Simulation summary

Crystal & Space group & Theory & Average interband ε₂ between 800 and 2500 nm \\
\hline
La2Pd4As3Te & P-4m2, #115 & r2SCAN meta-GGA & 24 \\